Computed values

According to ωB97M-V/SMD//B3LYP-D4, the second transition state in the aqueous oxidation of the Si-Si bond of Si(OH)2-Si on an edge of a ten-atom cage cut from silicon and capped with H, as on a (100) face (a cluster model of silicon) by HO2⁻ (3 further explicit waters, etchant at 1 mol/L, multistep oxidation; at this point: Si-O forms, Si-Si breaks, O-O breaks and H transfer) has a WBI(Si–Si_leaving) of 0.58, an IAO net charge q(Si) of the central atom of 1.31 e and a leaving Si atom charge (IAO) of -0.10 e.